* Pr₄As₃ (I4̄3d): PBEsol, Reuss's bound at 300 K Reuss bulk modulus at 300 K by PBEsol 70 GPa
* β-PrIr₂Si₂: PBEsol, Reuss's bound at 300 K Reuss bulk modulus at 300 K by PBEsol 180 GPa
* L21 AgAuZn₂: PBEsol, Reuss's bound at 300 K Reuss bulk modulus at 300 K by PBEsol 118 GPa
* rock salt ZrB (Fm3̄m): PBEsol, Reuss's bound at 300 K Reuss bulk modulus at 300 K by PBEsol 164.8 GPa
* EuHfZr₂N₄ (R3m): PBEsol, Reuss's bound at 300 K Reuss bulk modulus at 300 K by PBEsol 214.9 GPa
* ZnHf(BO₃)₂ (R3̄): PBEsol, Reuss's bound at 300 K Reuss bulk modulus at 300 K by PBEsol 149 GPa
* Mo₂P₃ (P6̄m2): PBEsol, Reuss's bound at 300 K Reuss bulk modulus at 300 K by PBEsol 168.8 GPa
* Nb₃Ga₂ (P4/mbm): PBEsol, Reuss's bound at 300 K Reuss bulk modulus at 300 K by PBEsol 176.7 GPa
* ThAu₂Al₂ (I4/mmm): PBEsol, Reuss's bound at 300 K Reuss bulk modulus at 300 K by PBEsol 123 GPa
* Ti3Nb2Si3C (P63/mcm): PBEsol, Reuss's bound at 300 K Reuss bulk modulus at 300 K by PBEsol 177.3 GPa
* ScNbSnB₂ (P3m1): PBEsol, Reuss's bound at 300 K Reuss bulk modulus at 300 K by PBEsol 147.2 GPa
* ScAuAl (P-62c): PBEsol, Reuss's bound at 300 K Reuss bulk modulus at 300 K by PBEsol 110.1 GPa
* Al₂CO (Pna2₁): PBEsol, Reuss's bound at 300 K Reuss bulk modulus at 300 K by PBEsol 151.9 GPa
* TbHg (Pm-3m): PBEsol, Reuss's bound at 300 K Reuss bulk modulus at 300 K by PBEsol 70.3 GPa
* Zr3B4 (Immm): PBEsol, Reuss's bound at 300 K Reuss bulk modulus at 300 K by PBEsol 196.4 GPa
* NiAs-type LaI: PBEsol, Reuss's bound at 300 K Reuss bulk modulus at 300 K by PBEsol 48 GPa
* KBa2SbO (P4/mmm): PBEsol, Reuss's bound at 300 K Reuss bulk modulus at 300 K by PBEsol 37 GPa
* Zr3Mo2Al3B (P63/mcm): PBEsol, Reuss's bound at 300 K Reuss bulk modulus at 300 K by PBEsol 149 GPa
* Hf₃Si₂ (P4/mbm): PBEsol, Reuss's bound at 300 K Reuss bulk modulus at 300 K by PBEsol 146 GPa
* SmPaN₂ (R3̄m): PBEsol, Reuss's bound at 300 K Reuss bulk modulus at 300 K by PBEsol 184 GPa
* AgZn₂ (Fd3̄m): PBEsol, Reuss's bound at 300 K Reuss bulk modulus at 300 K by PBEsol 97 GPa
* ThCr₂B₆ (Immm): PBEsol, Reuss's bound at 300 K Reuss bulk modulus at 300 K by PBEsol 248.6 GPa
* PaTaMo₂ (Fm3̄m): PBEsol, Reuss's bound at 300 K Reuss bulk modulus at 300 K by PBEsol 191 GPa
* Ca₂Pd₂Pt₂As₃ (I4̄m2): PBEsol, Reuss's bound at 300 K Reuss bulk modulus at 300 K by PBEsol 107 GPa